Calculated properties

compound & theory & energy at the step's foot relative to the terrace [eV] \\
\hline
a single Pt adatom at an A step (with a square microfacet) of Os(0001) & RPBE & -1.153 \\
single Sb adatom at a square-microfacet (A-type) step on the Au(111) surface & RPBE & -0.628 \\
Au/W(110), single adatom at a close-packed step & RPBE & -0.170 \\
single Cr adatom at a square-microfacet (A-type) step on the Pt(111) surface & RPBE & -0.874 \\
Ru/Re(0001) (single adatom, B step, triangular microfacet) & r2SCAN+rVV10 & -0.730 \\
a single Pd adatom at a close-packed step of Mo(110) & RPBE & -0.259 \\